An In atom occupying a Tl lattice site in TlC4O2F2 in P-1 (site fraction 1/4) was studied in M05, where its calculated largest spacing between adjacent energy levels near the Fermi level equals 4.141 eV and its calculated energy of the lowest unoccupied state relative to the highest occupied state equals 4.141 eV.